{"compound": "Sc₃Ga₂Al", "space_group": "#65", "method": "r2SCAN", "states at the Fermi level [per eV per atom]": 0.39}
{"compound": "Na₃TlY₂O₆", "space_group": "#12", "method": "r2SCAN shifted to the HSE06 gap", "refractive index at long wavelengths": 1.93, "electronic permittivity": 3.74, "refractive index at 589 nm": 2.00, "birefringence at long wavelengths": 0.117, "birefringence at 589 nm": 0.134, "Abbe number": 20}
{"compound": "Cs₂KU₂Si₄O₁₄", "space_group": "#10", "method": "HSE06", "sizes of the largest moments within atomic spheres (U) [μB]": 1.69}
{"compound": "Ta₆Cr₇", "space_group": "#166", "method": "r2SCAN", "interband ε2 (3 eV)": 21, "interband ε2 (5 eV)": 9.9}
{"compound": "C13H15N3S", "space_group": "Cc", "method": "HSE06", "calculated least direct gap [eV]": 3.62, "calculated band gap with spin-orbit coupling [eV]": 3.59}
{"compound": "Ti₂Se", "space_group": "#62", "method": "r2SCAN", "energy of formation [eV per atom]": -0.92}
{"compound": "Cd4Te3Se", "space_group": "R3m", "method": "r2SCAN+rVV10", "bulk over shear modulus": 3.27, "longitudinal sound speed [km/s]": 3.32, "transverse sound speed [km/s]": 1.55, "mean sound speed [km/s]": 1.74, "Debye temperature [K]": 162, "minimum lattice thermal conductivity [W/(m K)]": 0.35}
{"compound": "MgGe₂O₅", "space_group": "#15", "method": "r2SCAN", "electron density of states mass [m_e]": 0.32, "effective density of conduction states at 300 K [per cm³]": 4.6e+18, "distance to the next conduction band [eV]": 2.99, "hole mass [m_e]": 3.1, "hole density of states mass [m_e]": 5.5, "effective density of valence states at 300 K [per cm³]": 3.2e+20}
{"compound": "LaNi₂Bi₂", "space_group": "#129", "method": "r2SCAN", "calculated band gap [eV]": 0.00}
{"compound": "Mg₆MnVO₈", "space_group": "#123", "method": "r2SCAN+U", "elastic constant (C11) [GPa]": 313, "elastic constant (C12) [GPa]": 95.2, "elastic constant (C13) [GPa]": 96.1, "elastic constant (C33) [GPa]": 311, "elastic constant (C44) [GPa]": 125, "elastic constant (C66) [GPa]": 129}
{"compound": "ordered Hf₀.₅Zr₁.₅Se₃", "space_group": "#12", "method": "r2SCAN", "colour CIELAB (L*)": 55, "colour CIELAB (a*)": 11, "colour CIELAB (b*)": -2, "colour CIELAB (C*)": 11}
{"compound": "Ca₃OsO₆", "space_group": "#14", "method": "r2SCAN", "shear modulus [GPa]": 61.5, "Young's modulus [GPa]": 160, "Poisson ratio": 0.30, "density [g/cm³]": 5.30, "hydrostatic bulk modulus [GPa]": 130, "universal anisotropy index": 0.34}